Crystal  Case  Theory  Remark  Co-adsorption energy of both molecules before reaction (negative if bound) [eV]
(101) surface of α-cristobalite SiO2 with a single-silanol density of 4.9 nm⁻²  etch step (*O)3Zr(OH) + HF(g) + H2O(g) → (*O)3ZrF + H2O(g) + H2O(g) (HF replacing OH, with H2O as the proton's relay; Zr in place of the reacting Si atom), 1.63 nm² supercell  RPBE//r2SCAN+rVV10  not checked against measurements; a lower adsorbed state, with the proton already passed, may exist  -0.58